Calculated properties

1. orthorhombic Nd3Si2O8Cl (Pnma, orthorhombic): r2SCAN meta-GGA (remark: 4f levels left out) distance to the convex hull 0.0 meV atom⁻¹, density 5.27 g/cm3